DFT results

[DFT (r2SCAN)] tetragonal ordered Mg0.2Zn0.8S0.2Te0.8 [I-4, no. 82]: computed bandgap = 2.02 eV
[MS0] rhombohedral GaAlB3N5 [R3m, no. 160]: computed bandgap = 2.96 eV
[SOGGA] tetragonal LuSeF [P4/nmm, no. 129]: computed bandgap = 0.97 eV
[DFT (r2SCAN)] monoclinic ordered MgSbS2Br0.5Cl0.5 [Cm, no. 8]: computed bandgap = 2.21 eV
[DFT (PBEsol)] L12 ZrPt3 [Pm-3m], +1.5% biaxial strain in the (001) plane: computed bandgap = 0.00 eV
[PBE0-1/3] zinc selenide (ZnSe), +3% uniaxial strain along [001]: computed bandgap = 3.58 eV; vs measured: unstrained ZnSe (F-43m): band gap = 2.67 eV (300 K, direct)
[DFT (PBEsol)] cubic intermetallic Zr2WAu [Fm-3m, no. 225]: computed bandgap = 0.00 eV
[hybrid DFT (HSE06)] orthorhombic ordered TiPtGe0.75Si0.25 [Pmm2, no. 25]: computed bandgap = 1.67 eV
[HISS] tetragonal intermetallic WRu4Al3 [P4/mmm, no. 123]: computed bandgap = 0.00 eV
[DSH] rocksaline MgMoN2, -3% biaxial strain in the (10-10) plane: computed bandgap = 1.22 eV
[DFT-LDA] Ca2Ag2SeTeF2 [P4mm]: computed bandgap = 0.94 eV
[hybrid DFT (HSE06)] tetragonal intermetallic Mg4AuCu [I422, no. 97]: computed bandgap = 0.00 eV
[evGW0@r2SCAN] orthorhombic magnesium scandium aluminum oxide (MgScAlO4) [Imma, no. 74]: computed bandgap = 7.30 eV
[DFT (PBEsol)] tetragonal Hf2CO [P4/nmm, no. 129]: computed bandgap = 0.00 eV
[MS-B86bl] stannite Ag2ZnGeS4: computed bandgap = 0.83 eV; vs measured: band gap = 2.5 eV (tetragonal)
[DFT (r2SCAN)] ScInN2 [P3m1], -4.5% uniaxial strain along [1-100]: computed bandgap = 1.62 eV
[DFT (PBEsol)] cubic intermetallic HfPdAgIn [F-43m, no. 216]: computed bandgap = 0.00 eV
[hybrid DFT (HSE06)] monoclinic CsZnInBr2Cl4 [C2, no. 5]: computed bandgap = 4.61 eV
[HSE06+D3(BJ)] hexagonal platinum sulfide (PtS2) [P63mc, no. 186], +1.6% biaxial strain in the (0001) plane: computed bandgap = 1.33 eV; vs measured: unstrained PtS2 (P-3m1): band gap = 0.95 eV (layer-type structure)
[SCAN] trigonal ordered Hg0.5Zn0.5Se [P3m1, no. 156]: computed bandgap = 0.00 eV
[HSE12s] MgYNO [P4/mmm]: computed bandgap = 2.34 eV
[DFT (r2SCAN)] orthorhombic tantalum oxide (Ta2O5) [Cmmm, no. 65], +2.4% biaxial strain in the (100) plane: computed bandgap = 2.63 eV; vs measured: unstrained Ta2O5 (phase not stated): band gap = 4.2 eV (300 K)
[PBE0] orthorhombic rubidium gold sulfide (RbAuS2) [Pmmm, no. 47]: computed bandgap = 2.12 eV
[DFT (r2SCAN)] rhombohedral rubidium lithium indium chloride (RbLi2InCl6) [R-3, no. 148]: computed bandgap = 4.63 eV